Simulation summary

Q: What does DFT-r2SCAN give for Y₅Ni₂Bi in I4/mcm (element: F)?
A: The absolute value of the volume change per inserted fluorine atom is 5.9 Å³.

Task: estimate the DFT-r2SCAN result for Ca₃MgN in P2₁/m (element: F).
Answer: absolute value of the volume change per inserted fluorine atom 6.9 Å³

Q: What does r2SCAN+rVV10 give for Ba₃Ca₃InBi₂ in P6̄2m (element: F)?
A: The absolute value of the volume change per inserted fluorine atom is 4.0 Å³.